{"formula": "hydroxylated monoclinic HfO2(001), with 7.6 bridging OH per nm²", "case": "Al atom (in AlCl2; bonded to 2 Cl, and to 3 O of the surface) of reacted AlCl3 (split into AlCl2 (on Hf and O) and Cl (on Hf)), coverage 0.95 per nm²", "xc": "PBEsol ΔSCF on r²SCAN+rVV10 geometries", "remark": "its lab check passed, but had no case like this; its calibration, in a metal, may not carry over; other products may be lower", "BE(Al 2p3/2) relative to E_vac of the surface prior to adsorption (single-line experimental calibration) [eV]": 79.38}